Computed values

At the r²SCAN+rVV10 level, CaLa4Zn5 [P4/mmm] shows a calculated electronic band gap of 0.00 eV.